DFT (r2SCAN) predicts that Ga2AlN3 in #156 has a mean atomic volume of 11 Å3/atom.